## bare Ru(0001), TaCl5 adsorbed on a full inhibitor layer of (dimethylamino)trimethylsilane (bound by SiMe3(NMe2) → SiC5H14N* + ½ H2; 1.9 per nm²), less one molecule per cell,, 1.57 nm² cell
optB88-vdW//r2SCAN+rVV10 results
remark: not checked against measurements
adsorption energy of the intact molecule, negative when bound: -3.67 eV

## clean (010) surface of orthorhombic NiSi (Pnma, b < a and b < c), bis(cyclopentadienyl)ruthenium adsorbed, 1.13 nm² supercell
r2SCAN+rVV10 results
remark: the adsorbed molecule has a nearly broken bond; the slab has a lower form
closest approach of the molecule's Ru to any surface Si atom: 2.34 angstrom
closest approach of the molecule's C to any surface Si atom: 1.99 angstrom
closest approach of the molecule's C to any surface Ni atom: 2.31 angstrom
Δd$_{max}$(Ru–C)/d$_{0}$ upon adsorption: 103 %
net QTAIM (Bader) charge of the adsorbed species: -0.76 e

## clean W(110), reaction MoCp2H2 → MoH(C5H5)2* + H* (MoCp2H2 = bis(cyclopentadienyl)dihydridomolybdenum) at a full inhibitor layer of aniline (bound by aniline → C6H6N* + ½ H2; 2.7 per nm²), less one molecule per cell,, surface cell area 1.48 nm², p = 10 Pa
transition-state theory on r2SCAN+rVV10 results
remark: not checked against measurements; from a constrained structure, not a true saddle; with estimated vibrations
Arrhenius activation energy of the reaction from the adsorbed state at 250 °C: 0.21 eV
log10 of the pre-exponential factor for the reaction from the adsorbed state in s⁻¹ at 250 °C: 13.1
log10 of the forward rate constant from the adsorbed state (s⁻¹) at 250 °C: 11.1
log10 of the reactive sticking coefficient at 250 °C: 0.0

## bare Cu(110), reaction Hf(NMe2)4 → Hf(NMe2)3* + NMe2* (Hf(NMe2)4 = tetrakis(dimethylamido)hafnium) at a full inhibitor layer of aniline (bound by aniline → C6H6N* + ½ H2; 3.7 per nm²), less one molecule per cell,, 1.08 nm² cell
r2SCAN+rVV10 results
remark: not checked against measurements
transition-state energy relative to the separated reactants: -0.64 eV
activation barrier from the adsorbed state: 1.04 eV
E(adsorbed products) − E(separated reactants): -1.10 eV

## amorphous InGaZnO4 with 6.9 OH per nm², reaction O-H* + Hf(MeCp)2Me(OMe) → O-Hf(MeCp)2(OMe)* + CH4 (Hf(MeCp)2Me(OMe) = methoxo(methyl)bis(methylcyclopentadienyl)hafnium), 1.16 nm² cell
r2SCAN+rVV10 results
remark: this method missed its lab check on barriers; one patch of a glass that a learned potential made; the slab has a lower form
activation barrier from the adsorbed state: 0.61 eV
transition-state energy relative to the separated reactants: -1.04 eV

## dried amorphous SiO2, with strained, exposed Si and 1.4 free OH per nm², bis(ethylcyclopentadienyl)ruthenium adsorbed on a full inhibitor layer of aniline (bound by aniline → C6H6N* + H*; 1.4 per nm²), less one molecule per cell,, 1.45 nm² cell
transition-state theory on optB88-vdW//r2SCAN+rVV10 results
remark: not checked against measurements; crowded by its periodic images; one patch of a glass that a learned potential made; the slab has a lower form; with estimated vibrations
k$_{B}$ T² d ln k$_{des}$/dT for molecular desorption at 250 °C: 1.28 eV
common logarithm of k$_{des}$ in s⁻¹ for the molecularly adsorbed species leaving intact at 150 °C: 3.0
common logarithm of k$_{des}$ in s⁻¹ for the molecularly adsorbed species leaving intact at 250 °C: 5.9
common logarithm of k$_{des}$ in s⁻¹ for the molecularly adsorbed species leaving intact at 350 °C: 7.9

## wurtzite CoO(0001) with 5.7 bridging OH per nm² (a model of cobalt's native oxide), carrying the product of Ru(EtCp)2 → C14H17Ru* + H* (by C-H scission, and then H2O leaves to the gas, taking the surface's OH with it), reaction Ru(EtCp)(C7H8)* + H2 → RuH(C7H8)* + EtCpH, surface cell area 1.40 nm², p = 10 Pa
transition-state theory on rev-vdW-DF2//r2SCAN+rVV10 results
remark: not checked against measurements; a higher saddle may lie on the way; a lower path may exist; a spin crossing wasn't calculated; other bonds change too; the precursor's own reaction is doubtful; this method nearly closes the oxide's gap
log10 of the site-normalised net rate (s⁻¹) at 150 °C, parallel reactions not considered: -13.0
log10 of the site-normalised net rate (s⁻¹) at 250 °C, parallel reactions not considered: -9.6
log10 of the site-normalised net rate (s⁻¹) at 350 °C, parallel reactions not considered: -7.6
log10 of the site-normalised net rate (s⁻¹) at 450 °C, parallel reactions not considered: -6.2

## amorphous HfO2 with 6.7 OH per nm², reaction [C3H4F3S]* + HfCl4 → Cl* + [C3H4F3S]HfCl3 at a full inhibitor layer of CF3C2H4SH (bound by CF3C2H4SH + OH* → C3H4SF3* + H2O; 3.3 per nm²), less one molecule per cell,, 1.19 nm² cell, gas at 10 Pa
transition-state theory on optB88-vdW//r2SCAN+rVV10 results
remark: not checked against measurements; from a constrained structure, not a true saddle; one patch of a glass that a learned potential made; the constraint may raise the top; the products lie above the transition state; with estimated vibrations
log10 of the forward rate constant from the adsorbed state (s⁻¹) at 250 °C: -2.5

## Si$_{0.5}$Ge$_{0.5}$(100)(2×1) at 1 ML H coverage (one H on each dimer atom), reaction Ge-H* + Ru(EtCp)2 → Ge-Ru(EtCp)* + EtCpH (Ru(EtCp)2 = bis(ethylcyclopentadienyl)ruthenium), surface cell area 1.22 nm², p = 10 Pa
transition-state theory on optB88-vdW//r2SCAN+rVV10 results
remark: r2SCAN+rVV10 missed its lab check on sticking probabilities; one random arrangement of the alloy
log10 of the site-normalised net rate (s⁻¹) at 150 °C, parallel reactions not considered: -13.5
log10 of the site-normalised net rate (s⁻¹) at 250 °C, parallel reactions not considered: -10.3
log10 of the site-normalised net rate (s⁻¹) at 350 °C, parallel reactions not considered: -8.5
log10 of the site-normalised net rate (s⁻¹) at 450 °C, parallel reactions not considered: -7.3

## bare NiAl(110), reaction Ru(dmbd)(CO)3 → Ru(dmbd)(CO)2* + CO* (Ru(dmbd)(CO)3 = tricarbonyl(2,3-dimethylbutadiene)ruthenium), 0.92 nm² cell, gas at 10 Pa
transition-state theory on rev-vdW-DF2//r2SCAN+rVV10 results
remark: this method missed its lab check on sticking probabilities; a higher saddle may lie on the way; the adsorbed molecule has a nearly broken bond
Arrhenius activation energy of the reaction from the adsorbed state at 250 °C: 0.01 eV
log10 of the forward rate constant from the adsorbed state (s⁻¹) at 250 °C: 12.4
log10 of the site-normalised forward rate (s⁻¹) at 250 °C, reverse step neglected: 4.1

## Si(100)-2×1 fully covered by H–Si–Si–OH dimers with the same orientation along the row, reaction Si-H* + MoCl5 → Si-Cl* + MoHCl4, 1.18 nm² supercell
r2SCAN+rVV10 results
d$_{TS}$(Si–Cl) of the bond formed in the reaction: 2.36 angstrom
d$_{TS}$(Mo–H) of the bond formed in the reaction: 1.85 angstrom
Si–H separation at the saddle point for the bond that breaks: 1.64 angstrom
lower limit on the imaginary-mode wavenumber at the TS: 45 cm⁻¹

## clean TiN(100) surface, reaction Mo(CO)6 → Mo(CO)5* + CO* at a full inhibitor layer of acetylacetone (enol) (bound by Hacac → C5H7O2* + ½ H2; 3.4 per nm²), 1.78 nm² supercell
rev-vdW-DF2//r2SCAN+rVV10 results
remark: not checked against measurements; its electronic state is in doubt
activation barrier from the adsorbed state: 1.76 eV